Calculated properties

Calculations on hydrogen interstitial defect in a-In-W-O, In/W = 5/1 with DD-PBE0 (remark: a learned potential made the glass; not checked against measurements) yield a standard deviation σ across sites of the energy of H bound as O–H beside two trapped electrons with respect to hydridic H, both at charge -1 of 0.45 eV.

Calculations on nitrogen at an interstitial site in cristobalite-like GeSe2 in I-42d, No. 122 with G0W0 from r2SCAN + r2SCAN+rVV10 relaxation energies (remark: a lower state may be missing; not converged with the cell's size; not checked against measurements) yield a trap level Et − Ev (1+/0) of 1.00 eV and a trap level Et − Ev (0/1-) of 1.56 eV.

With DFT-HSE06, we obtain for beryllium at an interstitial site in diamond cubic Si (charge +1, spin 1/2, about D3d symmetry, nucleus: Si with 4 Si at 2.35 to 2.36 Å, 5.25 Å from the atom with the most spin, mean of 6 alike) (remark: the isotropic part lacks core polarization) a ²⁹Si A-tensor principal component of least magnitude of -8.53 MHz, a median-magnitude eigenvalue of A(²⁹Si) of -8.89 MHz and a largest-magnitude principal component of A(²⁹Si) of -9.64 MHz.

With PBE0-D3(BJ)//ωB97X-D3(BJ), we obtain for the gas-phase ion-pair formation e⁻ + MnCp(C2H4)(CO)2 → Mn(C2H4)(CO)2⁺ + Cp⁻ + e⁻ (remark: not checked against measurements; the double hybrid and the other functionals disagree) an Eth (thermochemical, 0 K) of 8.06 eV.

Calculations on gaseous RuH(C6H6)Br with ωB97X-D3(BJ) yield a μ of 6.44 D.

With HSE06 on r2SCAN geometries, we obtain for a Zn atom (bonded to 4 O; 3.06 Å from the defect) at interstitial H (charge +1; as a hydroxyl; nearest metals Zn at 2.4 Å, Ga at 2.4 Å, Ga at 2.5 Å, Zn at 2.6 Å and Ga at 2.7 Å) in amorphous Ga-Zn mixed oxide with a molar Ga-to-Zn ratio of 2:1 (remark: such values missed their lab check; a learned potential made the glass) a zinc-67 quadrupolar coupling C_Q of -10.0 MHz.

Calculations on a Si atom (bonded to 3 C at 1.87 to 1.93 Å and 1 Si at 2.44 Å; 2.1 Å from the defect's centre; 0.7 Å into the 4H-SiC from the interface) at an O vacancy with added H (charge +1; 0.7 Å into the amorphous SiO2 from the interface) in a stack of SiO2/4H-SiC(11-20) with r2SCAN ΔSCF on HSE06 geometries (remark: atoms' shifts narrowly missed their lab check; one small model of the interface; the passivant doesn't stay bonded at the defect; the frozen core made Si's shifts 12% too large in test molecules) yield a ΔBE(Si 2p) vs. the interior average of defect-free 4H-SiC of 0.65 eV.

With DFT-r2SCAN, we obtain for cadmium at a substitutional site in W in Im-3m, No. 229 a net Bader charge of cadmium of -0.13 e, an atomic magnetic moment of cadmium of 0 Bohr magnetons, a trace of the relaxation volume tensor of 2.8 Å3 and a minimum Cd-W distance of 2.80 angstrom.

With r2SCAN+rVV10, we obtain for a C atom (in a molecule with no bond to the surface; bonded to 3 H and C; one of 2 alike) of intact adsorbed Ru(EtCp)2 on hydroxylated (0001) surface of α-Al2O3 with a bridging OH density of 15.3 nm⁻² (at a coverage of 0.73/nm²) a bonded C–H distance of 1.09 angstrom, a C–C bond length of 1.52 angstrom and a vertical distance above the highest heavy atom of the adsorbate-free surface of 3.1 angstrom.

With DFT-HSE06, we obtain for zirconium-site cobalt in m-ZrO2 (charge -1, spin 2, about C1 symmetry, nucleus: O with 3 Zr at 2.12 to 2.25 Å and 1 Co at 2.30 Å, 2.3 Å from the atom with the most spin) a smallest-magnitude principal value of the ¹⁷O hyperfine tensor of -4.59 MHz, a ¹⁷O A-tensor eigenvalue of intermediate magnitude of -4.99 MHz, a ¹⁷O A-tensor eigenvalue of largest magnitude of -12.2 MHz and a core-polarisation term of the isotropic ¹⁷O HFCC of 1.66 MHz.

Calculations on V_O defect in amorphous In-Ga oxide, In/Ga = 2/1 (EF = EC, 29 sampled sites capable of trapping electrons) with DFT-HSE06 (remark: a learned potential made the glass; not checked against measurements) yield a share of sites most stable in charge state +2 of 90 %, a share of sites most stable in charge state 0 of 7 % and a share of sites most stable in charge state +1 of 3 %.

Calculations on gaseous Zr(SiH3)(NMe2)3 (name: tris(dimethylamido)(silyl)zirconium) with B2GP-PLYP-D3(BJ)//ωB97X-D3(BJ) (remark: not checked against measurements) yield a vertical ionization potential of 7.77 eV, an adiabatic ionisation potential (AIP) of 7.10 eV, an adiabatic electron affinity Eea of -0.03 eV and a vertical detachment energy (VDE) of the anion of 0.48 eV.

Calculations on an O atom (in C9H21O3Ti; bonded to C and Ti, and to Hf of the surface) of the adsorbed product of the step O-H* + Ti(OiPr)4 → O-Ti(OiPr)3* + iPrOH on HfO2(-111) (monoclinic, hydroxylated, 2.3 terminal OH + 2.3 bridging OH + 2.3 H2O per nm²) (at a coverage of 0.76/nm²) with HSE06 ΔSCF on r2SCAN+rVV10 geometries (remark: not checked against measurements; the product may have lower forms) yield an O 1s CLS relative to the O bonded to C and Ti in gas-phase titanium(IV) isopropoxide, Ti(OiPr)4 of -0.45 eV.

Calculations on an In atom (bonded to 5 O at 2.06 to 2.35 Å) in amorphous In-Ga mixed oxide with a molar In-to-Ga ratio of 1:1 (pristine, quenched model 5) with HSE06 on r2SCAN geometries (remark: such values missed their lab check, which had only other elements; a learned potential made the glass) yield a C_Q(¹¹⁵In) of 148 MHz.

Calculations on diffusion of interstitial sulfur in ZrSi2 in Cmcm, No. 63 (in its stable configuration S displaces Si and occupies its site, along [100], where diffusion is fastest, S2 pressure of 1 bar, dilute limit assumed, compound formation neglected) with PBEsol + harmonic transition-state theory on rescaled r2SCAN geometries and vibrations (remark: not checked against measurements; one saddle of the network is mostly a move of host atoms, with an assumed prefactor) yield a log₁₀ of the permeability Φ (atoms m⁻¹ s⁻¹) at 100 °C of -28.3, a log₁₀ of the permeability Φ (atoms m⁻¹ s⁻¹) at 400 °C of -7.9 and a log₁₀ of the permeability Φ (atoms m⁻¹ s⁻¹) at 800 °C of 1.6.

With DFT-r2SCAN, we obtain for β-Ga2O3 (C2/m) with Mn on 4.17% of the Ga sites (1.6×10²¹ cm⁻³) (periodic array of neutral dopants, site beside 6 O, at the undoped r2SCAN lattice, site symmetry m, no spin-orbit coupling) (remark: not checked against measurements; another form is close in energy, and other methods may prefer it) a change in VBM energy due to doping, with the host atom cores as reference of 0.002 eV, a spectral weight retained by the valence band edge of 97 %, a manganese character of the valence band edge of 4.5 %, a minority-spin VBM minus majority-spin VBM of 0.022 eV, a dopant-induced CB edge shift (host-core reference) of 0.107 eV and a spectral weight PKm(k) of the conduction band edge state of 97 %.

Calculations on an ordered monolayer of the thiol C4H10S (R-SH → RS* + ½ H2, R = butyl) on clean RuAl(110) (5.32 molecules per square nanometre, with 2 in the computational cell) with BEEF-vdW on rev-vdW-DF2 geometries (remark: not checked against measurements; r2SCAN+rVV10's magnetism here may be an artefact) yield an energy of reaction per attached molecule starting from the unfunctionalised substrate and the gas (negative if downhill) of -1.80 eV and a bare-substrate work function of 4.91 eV.

With DFT-r2SCAN, we obtain for an ordered alloy with sulfur at a site fraction x = 1/16 on the ruthenium sublattice of Ru in P63/mmc, No. 194 (neutral Ru15S cell of symmetry Pm, in tension along [0001], other stresses relaxed) (remark: the cell distorts with no load, and only one orientation of that was followed) a strain energy at 1% tensile strain of 1.8 meV atom⁻¹, a strain energy at 2.5% tensile strain of 11.2 meV atom⁻¹, a strain energy at 5% tensile strain of 42.9 meV atom⁻¹, a strain energy at 7.5% tensile strain of 91.1 meV atom⁻¹, a strain energy at 8.8% tensile strain of 119.6 meV atom⁻¹ and a strain energy at 9.4% tensile strain of 134.7 meV atom⁻¹.

Calculations on the recoil ejection of O from the surface of H-terminated Si0.5Ge0.5(100)-(2×1), one H per dimer atom, with added O at 3.3 nm⁻² (O recoil perpendicular to and away from the surface, site 1.36 Å below the outermost atom, 2 O–Si surface bonds, cell area 1.22 nm², 0 K) with PBEsol on r2SCAN geometries (remark: not checked against measurements) yield a vertical dissociation energy for removing a neutral oxygen atom at fixed geometry of 8.87 eV.

Calculations on the band of the antisymmetric Mo-O stretch of O bonded to Mo (one mode per cell) at the reacting site after the step O-H* + MoO2Cl2 → O-MoO2Cl* + HCl on amorphous InGaZnO4 slab bearing 6.9 OH per square nanometer of surface (slab model with a cell area of 1.2 nm²) with rev-vdW-DF2 (remark: one small patch, and a learned potential made the glass; the product may have lower forms) yield a mean bond length ⟨r⟩ of the stretching bonds of 1.719 angstrom.

Calculations on the exit-channel complex of the gas-phase InF3 + SiHCl3 → In(SiCl3)F2 + HF silylation (multiplicity = 1) with ωB97X-D3(BJ) yield a d(H–F) for the bond formed by the reaction of 0.99 angstrom and a MBO of the H–F bond that forms in the reaction of 0.76.

Calculations on the aqueous equilibrium [GeF2(H2O)] + F⁻ ⇌ [GeF3]⁻ + H2O with DLPNO-CCSD(T)/CBS//B3LYP-D4 plus ωB97M-V/SMD solvation with no outer waters (remark: the same calculation in ωB97M-V/SMD missed its lab check; the method's mean absolute error on like measurements is 9.5 log units) yield a log₁₀ K_bind (25 °C) of 20.0.

Calculations on oxygen-site chlorine paired with hydrogen at an interstitial site in Cu2O in Pn-3m, No. 224 (charge -2, atom: Cl with 5 Cu at 2.24 to 2.67 Å and 1 O at 2.82 Å, part of the defect) with DFT-r2SCAN yield a net Bader charge on Cl in the ground state of -0.69 e.

With HSE06 on r2SCAN geometries, we obtain for interstitial Cu in amorphous HfO2 (charge state q = +1, arithmetic mean over cells) (remark: not checked against measurements; a learned potential made the glass; a lower path may be missing) an overall barrier to travel 10 Å from the most stable position of 2.12 eV.

Calculations on the entrance-channel complex of the gas-phase WO2Cl2 + CH3SH → WO2(CH3S)Cl + HCl protolysis (multiplicity = 1) with ωB97X-D3(BJ) yield a S_rel (298 K, 1 bar, separated reactants as zero) of -161.8 J/(mol K) and a net charge of the first reactant fragment from Hirshfeld population analysis of -0.33 e.

Calculations on oxygen-site carbon paired with silicon-site magnesium in α-quartz SiO2 (minimum-energy configuration at every charge state) with DFT-HSE06 (remark: depends on the cell's size; the supercell may bias an open shell's anisotropy; not checked against measurements) yield a dE_f/dε_∥ ((001) biaxial strain, tension positive, charge state +1, EF = E_VBM) of 135 meV/%, a rate of change of the formation energy with uniaxial-stress tensile strain along [100], q = +1, Fermi energy at the valence band edge, lowest value over orientations of 0 meV/% and a maximum strain derivative of the defect formation energy over orientations, uniaxial tension along [100], charge state +1, Fermi level at the VBM of 167 meV/%.

With DFT-r2SCAN, we obtain for fluorine-site oxygen paired with a vacant fluorine site in CaF2 in Fm-3m, No. 225 (minimum-energy configuration at every charge state) (remark: not checked against measurements) a trap level Et − Ev (0/1-) of 7.09 eV, a dε(0/-1)/dP, referenced to the VBM of 30 meV/GPa and a pressure coefficient of EC − ε(0/-1) of 37 meV/GPa.

Calculations on an N vacancy near the interface of SiO2 on the polar faces of GaN (3.9 Å into the GaN from interface 1, the Ga face, (0001), of GaN against SiO2) with DFT-r2SCAN (remark: one site in one model; a metastable level in HSE06; the same calculation in HSE06 missed its lab check) yield an ε(+3/+2) − E_VBM, GaN of 0.00 eV.

With harmonic transition-state theory on r2SCAN+rVV10//rev-vdW-DF2, we obtain for PF3* → PF2* + F* on the Al-terminated Ni2Al3(10-11) surface (remark: the same calculation in rev-vdW-DF2 missed its lab check on barriers; no saddle, as the path falls straight to the products; further bonds break past the saddle) a log10 of the reverse rate constant in s⁻¹ at 300 °C, per site at unit coverages of 5.4 and a log10 of the fraction of gas-phase collisions with the surface that lead to reaction at 300 °C of 0.0.

With r2SCAN ΔSCF on r2SCAN+rVV10 geometries, we obtain for a C atom (bonded to 3 H and N; C-N 1.49 Å; one of 2 alike) of intact adsorbed Hf(NMe2)4 on AlN(0001) with 0.75 F per top-layer Al atom (at a coverage of 1.00/nm²) (remark: its lab check passed, but had no case like this; the slab has an unscreened polarization field; partly dissociated, with a bond stretched by over 18%; the slab's own field lowers the top's lines by roughly 0.55 eV against the substrate's; a bond of the surface opens) an EB(C 1s) (adsorbate-free surface E_vac = 0, calibrated to one experimental line) of 291.42 eV.

Calculations on the etch step (*N)2(*NH)Si(OH) + H2O(g) → (*N)(*NH)Si(OH)2 + *NH (H2O breaking the Si-N back bond (to *N)) on amorphous Si3N4 surface terminated with 4.3 NH2 and 4.3 NH per nm² (central Si with r(Si–O) = 1.64 Å and r(Si–N) = 1.71, 1.79, 1.86 Å before reaction, scissile bond 1.86 Å, A_cell = 1.16 nm²) with transition-state theory on rev-vdW-DF2//r2SCAN+rVV10 (remark: r2SCAN+rVV10 missed its lab check on barriers; a higher saddle may lie on the way; its edge-sharing tetrahedra may be unusually reactive; one patch of a glass that a learned potential made; one site of one small amorphous model; the surface is metastable, as it has a lower form) yield a log10 of the forward rate per vacant site (s⁻¹) from the gas at a reactant partial pressure of 1 Torr and 250 °C of -6.7, a log10 of the forward rate per vacant site (s⁻¹) from the gas at a reactant partial pressure of 1 Torr and 600 °C of -3.2, a log₁₀ of the surface reaction rate constant k (s⁻¹) from the adsorbed state at 25 °C of -14.1, a log₁₀ of the surface reaction rate constant k (s⁻¹) from the adsorbed state at 250 °C of -2.9 and a log₁₀ of the surface reaction rate constant k (s⁻¹) from the adsorbed state at 600 °C of 3.0.

With r2SCAN on r2SCAN+rVV10 geometries, we obtain for the reaction Si-O + NH3 → Si-NH2 + H-O of one molecule with one Si-O bond in amorphous Zn2SiO4 (at one 1.6 Å bond picked for a low transition state, with the attacked Si bonded to 4 O, and the leaving O to 1 Si and 1 Zn at an angle of 109° to the bond) (remark: barely checked against measurements; a learned potential made the glass; other bonds change too; probably about 0.2 eV too low, to judge by coupled cluster on molecules; the search is unsure in glasses with a metal; leaves out any barrier to the bond's final parting; includes a lasting rearrangement of the glass) a relative TS energy ΔETS (w.r.t. the gas-phase reactant and guest-free glass) of 0.57 eV.